Q: What does r²SCAN give for an O atom (bonded to 2 In, 1 Ga and 1 Zn; 2.84 Å from the defect) at an O vacancy holding one H (charge -1; as H on metal; the missing O was bonded to 1 In, 1 Ga and 1 Zn; nearest metals In at 1.7 Å, In at 2.0 Å, In at 2.3 Å, Zn at 2.3 Å and Zn at 3.7 Å) in non-crystalline In–Ga–Zn oxide with [In]:[Ga]:[Zn] = 5:1:6 (remark: such values missed their lab check; a learned potential made the glass; the structure isn't a minimum in HSE06; metals trap two of the electrons, and in HSE06 such forms are almost never as stable as charge +1)?
A: The C_Q(¹⁷O) is 3.23 MHz and the quadrupole asymmetry parameter η is 0.43.